DFT results

crystal & symmetry & system & functional & result & expt. \\
\hline
Cd3HgSe4 & P3m1 & - & PBEsol & length of lattice vector a 4.319 Å; lattice constant c 14.09 Å & - \\
ordered CdS$_{0.8}$Se$_{0.2}$ & Cm & $\mathrm{As_{S}}$ center (site 1 of 4), on 1 of 12 sublattice sites & r2SCAN & length of lattice vector a 7.267 Å; cell length b 4.197 Å; lattice constant c 17.37 Å; mean dopant-site bond length (CN = 4) 2.586 Å; atomic volume change ΔΩ/Ω$_{0}$ 0.663 % & - \\
ZrTi$_{2}$ & P$\bar{6}$m2 & - & r2SCAN & length of lattice vector a 4.738 Å; lattice constant c 2.925 Å & - \\
4H-SiC & P63mc & Ga substituting for Si (site 2 of 2), 1 in 16 & PBEsol & length of lattice vector a 3.086 Å; lattice constant c 10.16 Å; mean dopant-site bond length (CN = 4) 1.989 Å; atomic volume change ΔΩ/Ω$_{0}$ 1.149 % & - \\
MoNbSe$_{4}$ & P$\bar{6}$m2 & - & rev-vdW-DF2 & length of lattice vector a 3.376 Å; lattice constant c 12.88 Å & - \\
ordered W$_{0.5}$Mo$_{0.5}$Te$_{2}$ & P$\bar{6}$m2 & - & rVV10 & length of lattice vector a 3.598 Å; lattice constant c 14.23 Å & - \\
Li2AuP & P63/mmc & - & PBE & length of lattice vector a 4.294 Å; lattice constant c 7.790 Å & - \\
Li$_{2}$TaNbO$_{6}$ & R3 & $\mathrm{Ti_{Nb}}$ center, on 1 of 4 sublattice sites & PBE & length of lattice vector a 5.182 Å; lattice constant c 13.94 Å; mean dopant-site bond length (CN = 6) 1.994 Å; atomic volume change ΔΩ/Ω$_{0}$ -0.428 % & - \\
zircon-type CaCrO$_{4}$ & - & - & r2SCAN & length of lattice vector a 7.260 Å; lattice constant c 6.279 Å; ρ 3.133 g cm⁻³; ⟨d$_{NN}$⟩ 1.776 Å; mean bond length at the Cr site for 4-fold coordination 1.654 Å & a = 7.242, c = 6.29 Å (chromatite), density = 3.12 g/cm³ \\
Ga$_{2}$AlAsSb$_{2}$ & Imm2 & $\mathrm{Sn_{Al}}$ center, on 1 of 5 sublattice sites & PBEsol & length of lattice vector a 4.285 Å; cell length b 12.73 Å; lattice constant c 5.990 Å; mean dopant-site bond length (CN = 4) 2.772 Å; atomic volume change ΔΩ/Ω$_{0}$ 2.112 % & - \\
InPb & R$\bar{3}$m & - & PBE & length of lattice vector a 3.502 Å; lattice constant c 16.94 Å; ρ 8.915 g cm⁻³; ⟨d$_{NN}$⟩ 3.473 Å; smallest interatomic separation 3.473 Å & - \\
ordered In$_{0.75}$Ga$_{0.25}$Te & P3m1 & $\mathrm{Pb_{In}}$ center (site 2 of 3), on 1 of 12 sublattice sites & PBE+D3(BJ) & length of lattice vector a 4.259 Å; lattice constant c 17.53 Å; mean dopant-site bond length (CN = 4) 2.990 Å; atomic volume change ΔΩ/Ω$_{0}$ 0.566 % & - \\